First-principles data

## Sn2Pt3SSe9 (Cm)
r²SCAN+rVV10 results
remark: doubtful: it includes the strain energy of another functional's geometry
formation energy from the elements: -0.5 eV/atom

## SnTiS3Te (P3m1)
DFT (LDA) results
volume: 21 Å^3/atom

## MgCr2Cl6 (C2/m)
rVV10 results
magnetic moment per atom: 0.9 Bohr magnetons per atom

## Y2NiZn (P21/m), under uniaxial strain of -0.8% in the [001] direction
DFT (r2SCAN) results
volume: 22 Å^3/atom

## TaW5Ti (Fmm2)
r²SCAN+rVV10 results
remark: doubtful: it includes the strain energy of another functional's geometry
formation energy from the elements: 0.0 eV/atom

## W2MoSe4Te2 (P3m1)
HSE06+D3 results
volume: 22 Å^3/atom

## CoNi3Cu2 (P3m1), under uniaxial strain of +2.4% in the [11-20] direction
mBEEF results
electronic DOS in a window of about ±0.2 eV centered on the Fermi energy: 0.840 states/eV per atom
spin polarization around the Fermi energy: -64.65 %
highest spin magnetic moment among all atomic sites: 1.897 μ_B

## CrNi6Pb (P4/mmm)
MACE-MPA-0 (machine-learned potential) results
frequency of the lowest Γ-point optical mode (negative values denote imaginary frequencies): 82.75 cm-1